First-principles data

At the rVV10 level, 3R-NbSe$_2$ ((0001) biaxial strain, ε$_∥$ = +1%, ε$_⊥$ = 0) shows a density of states within about 0.2 eV of the Fermi level of 1.032 states/eV per atom, a mean Fermi velocity of 2.156 10⁵ m/s, an energy relative to the unstrained cell of 2.609 meV/atom and a mean in-plane stress, positive in tension of 1.718 GPa.

According to MS1, NbAl (Cmmm, No. 65) has a volume of 16.7 Å³ per atom.

At the DFT-LDA level, double perovskite Ba2CdWO6 shows a mean electronic relative permittivity of 4.877, a long-wavelength refractive index (mean over directions) of 2.208 and a birefringence (extraordinary less ordinary index) of 0.000.

At the DFT (PBEsol) level, MgSb$_2$O$_6$ (C2/m, No. 12) (remark: without LO-TO splitting) shows a highest zone-center phonon of 775 cm⁻¹.

At the HSE06 hybrid DFT level, AgBiO$_2$ (C2/m, No. 12) shows a computed band gap of 2.70 eV.

At the PET-OMat-S (machine-learned potential) level, ScAg2Si2 (I4/mmm) shows a shear modulus (Hill average) of 37.09 GPa, a Young's modulus (Hill average) of 99.02 GPa, an elastic constant C11 of 135.4 GPa, an elastic constant C12 of 77.39 GPa, an elastic constant C13 of 78.20 GPa and an elastic constant C33 of 166.1 GPa.

At the B1WC level, Bi3SbS4Br4 (P1) (-1.2% biaxial strain in the (100) plane) shows a computed smallest direct gap of 2.448 eV.

At the EV93 level, Ga$_2$AlB$_3$N$_2$P$_4$ (Cm, No. 8) shows an electron effective mass of 0.27 electron masses.

According to PET-OMat-S (machine-learned potential), Nb$_4$GePN$_2$ (P$\bar{6}$m2, No. 187) has a volume of 14.0 Å³ per atom.

At the r2SCAN meta-GGA level, YAP (YAlO$_3$) (uniaxial [100] strain of +2.4%) (remark: without LO-TO splitting) shows a highest zone-center phonon of 723 cm⁻¹.

According to EAM (force field), CoNiCu (P4mm, No. 99) has a volume of 11.3 Å³ per atom.

According to rVV10, SnPtS3Se (Cm) (+3% uniaxial strain along [001], other dimensions held) (remark: without LO-TO splitting) has a highest zone-center phonon of 297 cm⁻¹.

At the PET-OMat-S (machine-learned potential) level, Sc$_4$AsSe$_3$ (Cmmm, No. 65) ((001) in-plane biaxial strain of +1%) shows an energy relative to the unstrained cell of 1.648 meV/atom and a mean in-plane stress, positive in tension of 1.262 GPa.

According to DFT (PBEsol), SrZrF6 (Fm-3m) has a lowest optical phonon at the zone centre (negative if imaginary) of 29.75 cm⁻¹, a mean electronic relative permittivity of 1.924, a long-wavelength refractive index (mean over directions) of 1.387 and a birefringence (extraordinary less ordinary index) of 0.000.

According to r2SCAN meta-GGA, Zn$_7$Se$_3$Te$_4$ (R3m, No. 160) has a formation energy of -0.66 eV per atom.

According to PBE0, AlBAs$_2$ (R3m, No. 160) (under 10 GPa) has a computed band gap of 1.61 eV.

At the DFT (PBEsol) level, Zr2AgAl (Cmmm) shows a volume of 18.8 Å³ per atom.

At the r²SCAN+D3(BJ) level, Na$_2$LiRhCl$_6$ (R3, No. 146) shows a formation energy of -1.63 eV per atom.

According to HSE06 hybrid DFT, L12 Ni$_3$Ge (uniaxial [111] strain of -0.8%) has a computed band gap of 0.00 eV.

According to CHGNet 0.3.0 (machine-learned potential), WMoSn (I4/mmm) (+0.5% biaxial strain in the (001) plane) has a volume of 19.8 Å³ per atom.

At the HSE03 level, ordered Si$_{0.5}$Ge$_{0.5}$ (R$\bar{3}$m, No. 166) shows a volume of 21.5 Å³ per atom.

At the r2SCAN meta-GGA level, CaNb$_2$O$_6$ (C2/m, No. 12) ((001) in-plane biaxial strain of +1%) shows a computed smallest direct gap of 4.144 eV.

According to DFT (PBEsol), W$_2$InSi$_3$ (P4mm, No. 99) has a bulk modulus of 182 GPa.

According to r2SCAN meta-GGA, BeZnS$_2$ (Cm, No. 8) has a density of 3.413 g/cm³, a mean distance to the nearest neighbour of 2.165 Å, a lattice constant a of 11.98 Å, a lattice constant b of 3.611 Å, a lattice constant c of 6.316 Å and a β of the conventional cell of 99.56 °.